transition-state theory on HSE06-D3(BJ)//r2SCAN+rVV10 with a ωB97M-V cluster correction run on (101) face of α-cristobalite (SiO₂) bearing 4.9 single silanols (≡Si–OH) per square nanometre, reaction O-SiHMe(OEt)* + H2O → O-SiHMe(OH)* + EtOH (co-reactant's ligand exchange; following O-H* + SiHMe(OEt)2 → O-SiHMe(OEt)* + EtOH; the grafted Si is bonded to one O of the surface), 1.63 nm² cell (remark: r2SCAN+rVV10 missed its lab check on barriers; a higher saddle may lie on the way) finished: log10 of the rate constant of crossing the barrier in s⁻¹ (from the adsorbed state, 300 °C) = 0.0, log10 of the rate constant of crossing the barrier in s⁻¹ (from the adsorbed state, 400 °C) = 1.7